Calculated properties

Fe2Co7Ni [C2/m, No. 12] / r²SCAN / PDOS(EF) of iron 3d orbitals per eV per atom of Fe: 0.58 / PDOS(EF) of cobalt 3d orbitals per eV per atom of Co: 0.76 / PDOS(EF) of nickel 3d orbitals per eV per atom of Ni: 0.91
VRh2Cu [Fm-3m, No. 225] / r²SCAN / ratio of absorption cross-section to particle volume for a small sphere suspended in water at wavelengths of 400 to 700 nm: 6.5 μm²/μm³ / ratio of absorption cross-section to particle volume for a small sphere suspended in water at wavelengths of 700 to 1350 nm: 2.4 μm²/μm³
Bi2Te [I4_1/amd, No. 141] / r2SCAN+rVV10 / modulus of elasticity in shear: 21.6 GPa / Young's modulus of elasticity: 56.4 GPa / Poisson's coefficient ν: 0.31 / crystal density: 8.69 g/cc / K: 47.0 GPa / universal elastic anisotropy (AU): 0.46
CsBiCuF6 [P1, No. 1] / r2SCAN shifted to the HSE06 gap / long-wavelength index of refraction: 1.49 / optical dielectric constant: 2.23 / refractive index at a wavelength of 589 nm: 1.50 / optical birefringence (λ → ∞): 0.043 / birefringence at 589 nm: 0.046 / Abbe number: 69